First-principles data

Formula  Symmetry  Case  Method  Remark  Result
rhombohedral Sc₄RhNi₂Zn  R3̄m  -  HSE06 hybrid DFT  -  density of states N(E) averaged over approximately EF ± 0.2 eV 0.467 states/eV per atom
hexagonal Ti₄RuAlC₂  P6̄m2  on the lattice of Zr4RuAlC2  GGA-PBEsol  -  density of states N(E) averaged over approximately EF ± 0.2 eV 0.678 states/eV per atom
TaCu  Pm-3m  -  optB88-vdW  -  density of states N(E) averaged over approximately EF ± 0.2 eV 0.520 states/eV per atom
tetragonal Fe₃TlCd₂  P4/mmm  -  TASK  -  density of states N(E) averaged over approximately EF ± 0.2 eV 0.437 states/eV per atom; spin polarization P close to the Fermi level -48.30 %; highest spin moment of any atom 3.141 μ_B
cubic Ba₂ScAuS₆  Fm3̄m  -  HSE06 hybrid DFT  -  density of states N(E) averaged over approximately EF ± 0.2 eV 0.249 states/eV per atom
cubic SbGaH₆  Fm3̄m  -  MVS  -  density of states N(E) averaged over approximately EF ± 0.2 eV 0.110 states/eV per atom
V4ZnC2As  P-6m2  +0.75% uniaxial strain along [11-20]  r2SCAN+D3(BJ)-ATM  -  density of states N(E) averaged over approximately EF ± 0.2 eV 0.509 states/eV per atom; ΔE vs. the undeformed cell 0.618 meV/atom; stress along the uniaxial loading direction (positive for tension) 2.115 GPa
D022 TaPd₃  I4/mmm  +2.4% uniaxial strain along [100]  r2SCAN-L  -  density of states N(E) averaged over approximately EF ± 0.2 eV 0.379 states/eV per atom; average Fermi velocity 5.134 10⁵ m/s
tetragonal TaMn₂Ga  P4/mmm  +3.6% biaxial strain in the (001) plane  r2SCAN meta-GGA  -  density of states N(E) averaged over approximately EF ± 0.2 eV 0.499 states/eV per atom; average Fermi velocity 3.694 10⁵ m/s; spin polarization P close to the Fermi level 36.76 %
orthorhombic Nb₆MoCo  Pmmm  -  GGA-PBEsol  -  density of states N(E) averaged over approximately EF ± 0.2 eV 0.766 states/eV per atom
tetragonal EuIrPb  P4/nmm  at 4 GPa  DFT-LDA  -  density of states N(E) averaged over approximately EF ± 0.2 eV 1.769 states/eV per atom; spin polarization P close to the Fermi level 65.94 %; highest spin moment of any atom 6.601 μ_B
hexagonal LaPdGa  P6̄m2  -  GGA-PBEsol  -  density of states N(E) averaged over approximately EF ± 0.2 eV 0.801 states/eV per atom; average Fermi velocity 4.334 10⁵ m/s
Ni3CuAl2  P3m1  -1.2% biaxial strain in the (11-20) plane  r2SCAN meta-GGA  -  density of states N(E) averaged over approximately EF ± 0.2 eV 0.650 states/eV per atom; ΔE vs. the undeformed cell 3.217 meV/atom; average in-plane normal stress (+ tensile, − compressive) -3.722 GPa
tetragonal IrPd₂  I4/mmm  at 8 GPa  WC  -  density of states N(E) averaged over approximately EF ± 0.2 eV 1.720 states/eV per atom; average Fermi velocity 3.309 10⁵ m/s
Nb2Cr3Mo4  P-3m1  -  HISS  -  density of states N(E) averaged over approximately EF ± 0.2 eV 0.425 states/eV per atom
tetragonal BaYPdNiO₅  P4mm  at 7.5 GPa  GGA-PBEsol  -  density of states N(E) averaged over approximately EF ± 0.2 eV 0.261 states/eV per atom
TaCr2C  Cmmm  -  DFT-LDA  -  density of states N(E) averaged over approximately EF ± 0.2 eV 0.936 states/eV per atom; average Fermi velocity 2.261 10⁵ m/s
monoclinic Tl₂RuCl₂Br₄  C2/m  -  SOGGA  -  density of states N(E) averaged over approximately EF ± 0.2 eV 0.529 states/eV per atom; spin polarization P close to the Fermi level -86.60 %; highest spin moment of any atom 1.266 μ_B
Zr2Ti2Hg  Cmmm  -  DFT-LDA  -  density of states N(E) averaged over approximately EF ± 0.2 eV 1.238 states/eV per atom
Ti2FeAuCo2Al2  P-4m2  -  r2SCAN meta-GGA  not the ground state; doubtful: the cell isn't fully relaxed  density of states N(E) averaged over approximately EF ± 0.2 eV 0.438 states/eV per atom; spin polarization P close to the Fermi level 58.25 %; highest spin moment of any atom 1.447 μ_B
orthorhombic Cr₃Au  Cmmm  -  DFT-LDA  not the ground state; doubtful  density of states N(E) averaged over approximately EF ± 0.2 eV 0.986 states/eV per atom; average Fermi velocity 3.258 10⁵ m/s
orthorhombic TaB  Pnma  -  HSE06 hybrid DFT  -  density of states N(E) averaged over approximately EF ± 0.2 eV 0.154 states/eV per atom; G_VRH 235.9 GPa; Young's modulus E in the Hill approximation 563.5 GPa; νH 0.194; isotropic aggregate VP 6.613 km s⁻¹; transverse elastic wave velocity in the polycrystal 4.074 km s⁻¹
cubic Fe₂MnPd  Fm3̄m  -  HSE06 hybrid DFT  -  density of states N(E) averaged over approximately EF ± 0.2 eV 0.451 states/eV per atom; spin polarization P close to the Fermi level -50.10 %; highest spin moment of any atom 3.803 μ_B
orthorhombic Ta₂Cu  Fmmm  on the lattice of Ta2Au  OFR2  -  density of states N(E) averaged over approximately EF ± 0.2 eV 0.761 states/eV per atom; average Fermi velocity 4.556 10⁵ m/s
trigonal Sn₃S₃Se₂Te  P3m1  -  r2SCAN+rVV10  doubtful: the average over energy may be far from the value at the Fermi level itself, and can even change the other way  density of states N(E) averaged over approximately EF ± 0.2 eV 0.139 states/eV per atom
Hf4BC3  Pm-3m  -  GGA-PBEsol  -  density of states N(E) averaged over approximately EF ± 0.2 eV 0.263 states/eV per atom
orthorhombic TaS₂  Fmm2  -  r2SCAN+D3(BJ)  -  density of states N(E) averaged over approximately EF ± 0.2 eV 0.753 states/eV per atom; average Fermi velocity 2.682 10⁵ m/s
tetragonal Sc₄ZrFe₅  P4/mmm  -  r2SCAN meta-GGA  doubtful: the cell's symmetry or starting geometry may have kept it from a lower structure  density of states N(E) averaged over approximately EF ± 0.2 eV 1.338 states/eV per atom
orthorhombic Fe₂Pd₃Pt₂Ni  Amm2  -4.5% uniaxial strain along [010], other dimensions held  SOGGA  -  density of states N(E) averaged over approximately EF ± 0.2 eV 1.024 states/eV per atom; spin polarization P close to the Fermi level -29.49 %; highest spin moment of any atom 2.828 μ_B; stress along the uniaxial loading direction (positive for tension) -22.69 GPa
tetragonal Pt₄Cu₃Al  I4/mmm  -2% biaxial strain in the (001) plane  GGA-PBEsol  -  density of states N(E) averaged over approximately EF ± 0.2 eV 0.421 states/eV per atom; ΔE vs. the undeformed cell 6.585 meV/atom; average in-plane normal stress (+ tensile, − compressive) -4.142 GPa
orthorhombic Pd₅Al₃  Cmmm  -  r2SCAN+rVV10  -  density of states N(E) averaged over approximately EF ± 0.2 eV 0.333 states/eV per atom
Ti3NiS6  R-3  +1.6% biaxial strain in the (0001) plane, other dimensions held  BEEF-vdW  -  density of states N(E) averaged over approximately EF ± 0.2 eV 0.408 states/eV per atom; ΔE vs. the undeformed cell 4.481 meV/atom; average in-plane normal stress (+ tensile, − compressive) 2.789 GPa